DFT results

According to PBEsol, the band of the Si-O stretch of OH bonded to Si (mixed with the bend of OH bonded to Si; motion of the slab's own bonds; the higher in wavenumber of 2 such; 2 modes per cell) at the reacting site before the step O-H* + (O)2MoCl3* → (O)3MoCl2* + HCl (earlier: MoCl5 binds at O-H and loses Cl as HCl, then the grafted group loses Cl as HCl to another O-H) on SiO2 (amorphous, surface OH: 4.1 nm⁻²) (1.5 nm² cell) (remark: one small patch, and a learned potential made the glass) has a mean length of the bonds involved in the stretch of 1.637 angstrom.
According to r2SCAN+rVV10, the band of the C-C stretch of CH3 bonded to C (mixed with the rock of CH3 bonded to C; one mode per cell) at the reacting site after the step Ge-H* + Hf(NEtMe)4 → Ge-NEtMe* + HfH(NEtMe)3 on Ge(100)-(2×1), with one H on each dimer atom (1.3 nm² cell) (remark: the product may have lower forms) has a mean length of the bonds involved in the stretch of 1.521 angstrom, a Cartesian spring constant between the bonded atoms along the internuclear axis of 18.0 eV/Å² and a contribution of the assigned motion to the band of 42 %.
According to PBEsol, the band of the Ga-O stretch of OH bonded to two Ga (mixed with the In-O stretch of OH bonded to Ga and In; the lower in wavenumber of 2 such; one mode per cell) at the reacting site after the step O-GaMe2* + H2O → O-GaMe(OH)* + CH4 (earlier: GaMe3 binds at O-H and loses Me as CH4) on InGaZnO4 (amorphous, surface OH: 6.9 nm⁻²) (1.2 nm² cell) (remark: one small patch, and a learned potential made the glass; the product may have lower forms) has a mean length of the bonds involved in the stretch of 1.992 angstrom.
According to r2SCAN+rVV10, the band of the Si-Ge stretch of GeH3 bonded to Si (mixed with the motion of the slab's own bonds; one mode per cell) at the reacting site after the step GeH4(g) → GeH3* + H* (at the two atoms of one dimer (bare Si and bare Sn)) on bare Si(001)-2×1 (2.4 nm² cell) (remark: the product may have lower forms) has a mean length of the bonds involved in the stretch of 2.373 angstrom and a Cartesian spring constant between the bonded atoms along the internuclear axis of 8.5 eV/Å².
At the PBEsol level, the band of the O-H stretch of OH bonded to Hf (one mode per cell) at the reacting site before the step O-H* + HfCl4 → O-HfCl3* + HCl on HfO2 (amorphous, surface OH: 6.7 nm⁻²) (1.2 nm² cell) (remark: one small patch, and a learned potential made the glass) shows a mean length of the bonds involved in the stretch of 0.969 angstrom.
According to HSE06-D3(BJ), the band of the symmetric N-H stretch of hydrogen-bonded NH2 bonded to Si (one mode per cell) at the reacting site after the step N-H* + RuCp2 → N-Ru(C5H5)* + CpH on β-Si3N4(0001) surface terminated with 6.0 NH2 and 6.0 NH per nm² (1.5 nm² cell) (remark: the product may have lower forms) has a mean length of the bonds involved in the stretch of 1.010 angstrom.
According to r2SCAN+rVV10, the band of the symmetric Mo-O stretch of O bonded to Mo and Zn (one mode per cell) at the reacting site after the step O-H* + MoO2Cl2 → O-MoO2Cl* + HCl on hydroxylated wurtzite ZnO(0001), with 5.6 bridging OH per nm² (1.1 nm² cell) (remark: the slab has an unscreened polarization field; the product may have lower forms) has a mean length of the bonds involved in the stretch of 1.784 angstrom and a Cartesian spring constant between the bonded atoms along the internuclear axis of 31.2 eV/Å².
At the rev-vdW-DF2 level, the band of the antisymmetric C-H stretch of CH3 bonded to O (2 modes per cell) at the reacting site before the step OMe* → O* + CH3* (earlier: OMe is adsorbed alone) on bare Mo(110) (1.1 nm² cell) shows a mean length of the bonds involved in the stretch of 1.101 angstrom.